Calculations on Si: silicon with 1 B and 3 O added, and 1 Si removed, in charge state −1, structure afd9dc with PBEsol yield an energy difference ΔE with respect to the starting configuration of -1.03 eV.

With r2SCAN meta-GGA, we obtain for WS2: monolayer WS2 with 4 O added and 1 S removed, structure ff47da an energy difference ΔE with respect to the starting configuration of -0.56 eV.